Calculated properties

RPBE//rev-vdW-DF2 predicts that the reaction Ru(Me-amd)2(CO)2* → Ru(Me-amd)2(CO)* + CO* on Ru(0001) precovered with 5.0 H per nm² (1.59 nm² cell, Me-amd: N,N'-dimethylacetamidinate) (remark: the search may have missed a lower arrangement of the layer; the clean surface was searched harder than the layer) has an energy of the transition state less that on the clean surface, both relative to the gas of 0.18 eV. r2SCAN+rVV10 gives the reaction La-O + NH3 → La-NH2 + H-O of one molecule with one La-O bond in a-La2Hf2O7 (single typical site, bond length 2.55 Å, first shell of target La: 8 O, of leaving O: 1 Hf and 3 La, angles to the bond at O: 90°, 102°, 103°) (remark: barely checked against measurements; a learned potential made the glass; other bonds change too; probably about 0.2 eV too low, to judge by coupled cluster on molecules; the search is unsure in glasses with a metal; the energy may include a settling of the glass; a higher saddle may lie on the way) a transition-state energy (relative to the free gas and the empty glass) of 1.61 eV. HSE06 on r2SCAN geometries gives an O atom (bonded to 3 In and 1 Ga; 3.48 Å from the defect) at an O vacancy with one H 2.7 Å away (charge -1; as H on metal; the missing O was bonded to 1 In and 2 Ga; the metals nearest to the vacant site are Ga at 0.8 Å, In at 2.3 Å, Ga at 2.8 Å, Ga at 3.2 Å and Ga at 3.5 Å) in amorphous oxide of In and Ga in the atomic ratio 1:2 (remark: such values missed their lab check; a learned potential made the glass; metals trap two of the electrons, and in HSE06 such forms are almost never as stable as charge +1) a quadrupole coupling C_Q of ¹⁷O of 2.23 MHz. RPBE predicts that diffusion of the pair of substitutional B and a vacancy on Si sites in bulk fluorite CoSi2 (remark: not checked against measurements) has a migration barrier of 1.35 eV. DFT-r2SCAN gives an O atom (bonded to 3 In; to 3 In and 1 Zn without the defect; 3.07 Å from the defect) at an O vacancy holding two H (charge 0; as two H on metals; the missing O was bonded to 2 In and 2 Zn; nearest metals Zn at 2.1 Å, In at 2.3 Å, In at 2.5 Å, In at 3.0 Å and Zn at 3.3 Å) in amorphous oxide of In and Zn in the atomic ratio 2:1 (remark: such values missed their lab check; a learned potential made the glass; includes a lasting rearrangement of the glass) a quadrupole coupling C_Q of ¹⁷O of 5.22 MHz and a field-gradient asymmetry η of 0.43. CCSD(T)//ωB97X-D3(BJ) predicts that the homogeneous gas-phase protolytic reaction between TiBr4 and CH3SH producing Ti(CH3S)Br3 and HBr (remark: the same calculation in ωB97M-V missed its lab check on transition metals' reaction enthalpies) has a reaction enthalpy at 298 K of 42.0 kJ/mol. rev-vdW-DF2 gives an ordered monolayer of the amine C8H19N (R-NH2 → RNH2*, R = octyl) on bare (10-10) surface of AlN (4.32 × 10¹⁴ molecules/cm², 2 per cell) (remark: this kind of calculation missed its lab check; such tilts were far too large; protons moved, so the layer isn't quite the equation's product) a mean tilt of the tails from the surface normal of 39 degrees. RPBE predicts that Ta diffusion along the coincidence interface of Rh(111) with Al-terminated α-Al2O3(0001) (matched at 3:1 surface cells, rotated by 30°, Al2O3 strained by -2.2% and -2.2%) (remark: the same calculation in r2SCAN missed its lab check; an idealized interface; the cell's two interfaces act on each other across the thin layer) has an energy of the substitutional Ta above the most stable state of Ta there of 0.00 eV. r2SCAN + harmonic transition-state theory predicts that diffusion of interstitial bromine in rhodium monosilicide (No. 62) (kick-out configuration with Br in place of Si at the energy minimum, transport along the fastest axis [010]) (remark: not checked against measurements; the lowest interstitial has a host atom off its site, which may take a high barrier to reach; the small cell strains the interstitial, raising its energy; the small cell strains the saddle, raising its energy; a lower path may have been missed; most of the impurity would be trapped at vacancies, so a measured diffusivity would be lower) has a log10 of the diffusivity in m²/s (100 °C) of -36.0, a log10 of the diffusivity in m²/s (400 °C) of -23.0, a log10 of the diffusivity in m²/s (800 °C) of -17.0, an activation energy of diffusion (Arrhenius slope at 400 °C) of 2.15 eV and a log10 of the diffusion prefactor D0 in m²/s (400 °C) of -6.9. LAK on r2SCAN geometries predicts that an In atom (bonded to 5 O and 1 H; to 7 O without the defect; 2.28 Å from the defect) at an O vacancy holding one H (charge +1; as H on metal; the missing O was bonded to 4 In; nearest metals In at 1.9 Å, In at 2.3 Å, In at 2.6 Å, In at 2.8 Å and In at 3.3 Å) in amorphous oxide of In and Ga in the atomic ratio 3:1 (remark: such values missed their lab check, which had only other elements; a learned potential made the glass) has a quadrupole coupling C_Q of ¹¹⁵In of -126 MHz. DFT-r2SCAN predicts that brittle cleavage on a (111) plane containing an interstitial hydrogen layer in iridium (No. 225) (hydrogen sheet of 15.63 atoms per nm², i.e. 1 per primitive 1×1 cell, uncharged cell, split between atomic planes separated by 2.22 Å, surface then relaxed with the hydrogen on it) has a Bader charge of H of -0.03 e, a shortest H-Ir distance of 1.583 Å and a height of H above the outermost host atom of 1.58 Å. r2SCAN on r2SCAN+rVV10 geometries gives an F atom (bonded to La of the surface; accepting 3 H bonds from O) of reacted F2 (split into 2 × F (on La)) on hydroxylated (0001) slab of hexagonal La2O3 (OH coverage: 10.0 nm⁻²) (surface concentration Γ = 0.83 nm⁻²) (remark: one of several forms of this termination; the surface is metastable, as it has a lower form; other products may be lower; a little less sure, as it converged slowly) a Bader charge of F (with the core hole, counting its charge) of -0.02 e and an adsorbate's gain of Bader electrons with the core hole (which overstates the charge transfer) of 0.21.